Computed values

compound	functional	remark	4-fold coordinated W fraction [%]	5-fold coordinated W fraction [%]	6-fold coordinated W fraction [%]
amorphous indium-tungsten-zinc oxide with a cation ratio of In:W:Zn = 3:1:2	r2SCAN	a learned potential made the glass; not checked against measurements	3	35	62